Calculated properties

Within r2SCAN meta-GGA, cleavage through a sheet of Ti on Mo sites in the (100) plane of Mo [Im-3m] (2.52 Ti per nm² or 1 per 4 primitive cells of the plane, neutral cell, cut between atomic planes 1.58 Å apart) (remark: this method missed its lab check; r2SCAN probably overstates the clean faces' magnetism) is found to have a change in relaxed work of separation per Ti atom (bulk-to-surface segregation energy, negative if embrittling) of -0.05 eV and a change in relaxed work of separation ΔW_sep/W_sep,0 relative to the pure crystal of -0.3 %.